Simulation summary

At the ωB97M-V//ωB97X-D3(BJ) level, the gas-phase dissociation InH(NMe2)2⁻ → InH(NMe2)⁻ + NMe2 (remark: not checked against measurements) shows a dissociation energy at 0 K of 1.40 eV.
At the ωB97M-V//ωB97X-D3(BJ) level, the gas-phase dissociation SbH2(iPr)⁻ → SbH2 + iPr⁻ (remark: not checked against measurements; the ion is at best metastable) shows a dissociation energy at 0 K of 1.72 eV.